formula, space group, system, method, result
monoclinic HfO2, P21/c, Al on Hf's site next to interstitial Cu, hybrid DFT (HSE06), metastable transition level above valence band (0/-1) 5.65 eV; metastable transition level below conduction band (0/-1) 0.04 eV; metastable transition level above valence band (-1/-2) 4.87 eV; metastable transition level below conduction band (-1/-2) 0.81 eV
monoclinic zirconia, -, C–Y complex (C_O–Y_Zr), hybrid DFT (HSE06), metastable transition level above valence band (+4/+3) 1.89 eV; metastable transition level below conduction band (+4/+3) 3.32 eV; metastable transition level above valence band (+2/+1) 3.31 eV; metastable transition level below conduction band (+2/+1) 1.89 eV; metastable transition level above valence band (+1/0) 3.03 eV; metastable transition level below conduction band (+1/0) 2.17 eV